CdHg$_{6}$S$_{5}$SeTe (Cm, #8) by r2SCAN-L => calculated band gap 0.00 eV
N$_{4}$NbTi$_{4}$ (I4/m, #87), (100) surface, 10.0 Å thick film by HSE03 => calculated band gap 0.00 eV
Al$_{2}$Ga$_{3}$P$_{3}$Sb$_{2}$ (Imm2, #44) by DFT (r2SCAN) => calculated band gap 0.92 eV
BiCoZr$_{3}$ (P2$_{1}$/m, #11), (010) surface, 7.9 Å thick film by AM05 => calculated band gap 0.00 eV
CuSiSm (P6$_{3}$/mmc, #194) by HSEsol => calculated band gap 0.00 eV
Sc4SiTe3 (I4/mmm), (100) surface, 14.2 Å film by hybrid DFT (HSE06) => calculated band gap 0.00 eV
BaLaP$_{2}$Pd$_{2}$ (P-3m1, #164), (11-20) surface, 6.3 Å thick film by r2SCAN+SOC => calculated band gap 0.00 eV
MoW$_{3}$ (P4/nmm, #129), (100) surface, 4.7 Å thick film by hybrid DFT (HSE06) => calculated band gap 0.00 eV